First-principles data

At the r2SCAN+rVV10 level, C₈H₂₂CeCl₃O₃ [P1̄, no. 2] shows a mean net atomic charge of Ce from Bader analysis of 2.19 e, a mean net atomic charge of H from Bader analysis of 0.13 e, a mean net atomic charge of C from Bader analysis of 0.11 e, a mean net atomic charge of O from Bader analysis of -1.21 e and a mean net atomic charge of Cl from Bader analysis of -0.73 e.

According to r²SCAN, ErCo2B2 [I4/mmm] has a mean net atomic charge of Er from Bader analysis of 1.70 e, a mean net atomic charge of Co from Bader analysis of -0.22 e and a mean net atomic charge of B from Bader analysis of -0.62 e.

According to r²SCAN, Ni₆FeV₂ [C2/m, no. 12] has a mean net atomic charge of V from Bader analysis of 1.06 e, a mean net atomic charge of Fe from Bader analysis of 0.02 e and a mean net atomic charge of Ni from Bader analysis of -0.36 e.

At the r2SCAN+U level, CoLiNa₄F₈ [Cmmm, no. 65] shows a mean net atomic charge of Na from Bader analysis of 0.90 e, a mean net atomic charge of Li from Bader analysis of 0.92 e, a mean net atomic charge of Co from Bader analysis of 1.97 e and a mean net atomic charge of F from Bader analysis of -0.81 e.

According to r²SCAN, GaZnRh₂ [P4/mmm, no. 123] has a mean net atomic charge of Rh from Bader analysis of -0.57 e, a mean net atomic charge of Zn from Bader analysis of 0.51 e and a mean net atomic charge of Ga from Bader analysis of 0.64 e.

At the r²SCAN level, Ti2MoAl3 [Cmmm] shows a mean net atomic charge of Ti from Bader analysis of 0.96 e, a mean net atomic charge of Mo from Bader analysis of -1.34 e and a mean net atomic charge of Al from Bader analysis of -0.19 e.

At the r²SCAN level, Zn2Sn3O8 [P63mc] shows a mean net atomic charge of Zn from Bader analysis of 1.37 e, a mean net atomic charge of Sn from Bader analysis of 2.53 e and a mean net atomic charge of O from Bader analysis of -1.29 e.

According to r2SCAN+rVV10, K2AgNbS4 [Fddd] has a mean net atomic charge of K from Bader analysis of 0.84 e, a mean net atomic charge of Ag from Bader analysis of 0.32 e, a mean net atomic charge of Nb from Bader analysis of 1.85 e and a mean net atomic charge of S from Bader analysis of -0.96 e.

According to r²SCAN, Ru₃TaY₂ [Cmmm, no. 65] has a mean net atomic charge of Y from Bader analysis of 1.53 e, a mean net atomic charge of Ta from Bader analysis of 1.22 e and a mean net atomic charge of Ru from Bader analysis of -1.42 e.

According to r²SCAN, AlPdCoHf [F4̄3m, no. 216] has a mean net atomic charge of Hf from Bader analysis of 1.60 e, a mean net atomic charge of Co from Bader analysis of -0.93 e, a mean net atomic charge of Pd from Bader analysis of -1.91 e and a mean net atomic charge of Al from Bader analysis of 1.23 e.

According to r²SCAN, In₃La₂Ba [P4/mmm, no. 123] has a mean net atomic charge of Ba from Bader analysis of 1.11 e, a mean net atomic charge of La from Bader analysis of 1.21 e and a mean net atomic charge of In from Bader analysis of -1.18 e.

At the r²SCAN level, Ni₄LuAs₂ [P4₂/mnm, no. 136] shows a mean net atomic charge of Lu from Bader analysis of 1.70 e, a mean net atomic charge of Ni from Bader analysis of -0.06 e and a mean net atomic charge of As from Bader analysis of -0.73 e.

At the r²SCAN level, Pr2Ni2Sn [Immm] shows a mean net atomic charge of Pr from Bader analysis of 1.32 e, a mean net atomic charge of Ni from Bader analysis of -0.85 e and a mean net atomic charge of Sn from Bader analysis of -0.93 e.

At the r²SCAN level, Ga₃RuNb₂ [P6₃/mmc, no. 194] shows a mean net atomic charge of Nb from Bader analysis of 0.83 e, a mean net atomic charge of Ru from Bader analysis of -1.17 e and a mean net atomic charge of Ga from Bader analysis of -0.16 e.

At the r²SCAN level, Yb3TlN [Pm-3m] shows a mean net atomic charge of Yb from Bader analysis of 1.39 e, a mean net atomic charge of Tl from Bader analysis of -2.20 e and a mean net atomic charge of N from Bader analysis of -1.98 e.

At the r²SCAN level, Ga₂Zn₂YLa₂ [R3̄m, no. 166] shows a mean net atomic charge of La from Bader analysis of 0.76 e, a mean net atomic charge of Y from Bader analysis of 1.63 e, a mean net atomic charge of Zn from Bader analysis of -0.60 e and a mean net atomic charge of Ga from Bader analysis of -0.98 e.

At the r²SCAN level, CeNa₆O₅ [I4mm, no. 107] shows a mean net atomic charge of Na from Bader analysis of 0.84 e, a mean net atomic charge of Ce from Bader analysis of 2.22 e and a mean net atomic charge of O from Bader analysis of -1.46 e.

According to r2SCAN+rVV10, HgK₄Sb₂ [R3̄m, no. 166] has a mean net atomic charge of K from Bader analysis of 0.76 e, a mean net atomic charge of Hg from Bader analysis of -0.54 e and a mean net atomic charge of Sb from Bader analysis of -1.25 e.

According to r²SCAN, Pt₂Sc₇S₂ [Imm2, no. 44] has a mean net atomic charge of Sc from Bader analysis of 1.38 e, a mean net atomic charge of Pt from Bader analysis of -3.10 e and a mean net atomic charge of S from Bader analysis of -1.71 e.

At the r2SCAN+rVV10 level, K2NiF4-type CdRb₂Cl₄ shows a mean net atomic charge of Rb from Bader analysis of 0.88 e, a mean net atomic charge of Cd from Bader analysis of 1.22 e and a mean net atomic charge of Cl from Bader analysis of -0.74 e.

At the r²SCAN level, Zn₈Mg₃Sc [P3m1, no. 156] shows a mean net atomic charge of Sc from Bader analysis of 1.44 e, a mean net atomic charge of Mg from Bader analysis of 1.55 e and a mean net atomic charge of Zn from Bader analysis of -0.76 e.

At the r²SCAN level, V₂HfH₄ [I4₁/a, no. 88] shows a mean net atomic charge of Hf from Bader analysis of 1.75 e, a mean net atomic charge of V from Bader analysis of 0.62 e and a mean net atomic charge of H from Bader analysis of -0.75 e.

According to r²SCAN, Zn₆Sr₂Ge₃ [P6̄2m, no. 189] has a mean net atomic charge of Sr from Bader analysis of 1.37 e, a mean net atomic charge of Zn from Bader analysis of 0.03 e and a mean net atomic charge of Ge from Bader analysis of -0.97 e.

According to r2SCAN+rVV10, BaSb₂Se₄ [Cmcm, no. 63] has a mean net atomic charge of Ba from Bader analysis of 1.45 e, a mean net atomic charge of Sb from Bader analysis of 1.06 e and a mean net atomic charge of Se from Bader analysis of -0.89 e.